amorphous HfO2 with 6.7 OH per nm², surface Hf atom (bonded to 6 O, and to O of the adsorbate; 3.7 Å below the adsorbate-free surface's top heavy atom) beside reacted HCHO (turned into CH3O2 (with OH from the slab, on Hf)), coverage 0.84 per nm²
functional: HSE06 ΔSCF on r2SCAN+rVV10 geometries
remark: its lab check passed, but had no case like this; one small patch, and a learned potential made the glass; its calibration, in a metal, may not carry over; other products may be lower; less sure for a transition metal in a compound
Hf 4f7/2 core-electron binding energy (CEBE) from the adsorbate-free substrate's vacuum level on a scale anchored to one measured line: 21.06 eV

(101) surface of α-cristobalite SiO<sub>2</sub> with a single-silanol density of 4.9 nm⁻², Hf atom (in C6H19BHfN3O2; bonded to 3 N and O, and to O of the surface) of the adsorbed product of the step B-O-H* + Hf(NMe2)4 → B-O-Hf(NMe2)3* + HNMe2 (earlier: BCl3 binds at O-H and loses Cl as HCl, then H2O replaces the grafted group's Cl with OH, releasing HCl (twice)), at a coverage of 0.61/nm²
functional: r2SCAN ΔSCF on r2SCAN+rVV10 geometries
remark: its lab check passed, but had no case like this; its calibration, in a metal, may not carry over; the product may have lower forms; less sure for a transition metal in a compound
Hf 4f7/2 core-electron binding energy (CEBE) from the adsorbate-free substrate's vacuum level on a scale anchored to one measured line: 20.86 eV